{"formula": "wurtzite BeO", "case": "Pb_Be center", "xc": "r2SCAN", "net atomic charge of Pb from Bader analysis, defect charge state +2 [e]": 2.10, "net atomic charge of Pb from Bader analysis, defect charge state +1 [e]": 1.66, "net atomic charge of Pb from Bader analysis, defect charge state 0 [e]": 1.31, "net atomic charge of Pb from Bader analysis, defect charge state -1 [e]": 0.74, "net atomic charge of Pb from Bader analysis, defect charge state -2 [e]": 0.08, "net atomic charge of Pb from Bader analysis, defect charge state -4 [e]": -1.22}
{"formula": "cuprite (Cu₂O)", "case": "Pb_Cu center", "xc": "r2SCAN", "remark": "this charge state isn't settled", "net atomic charge of Pb from Bader analysis, defect charge state 0 [e]": 0.63}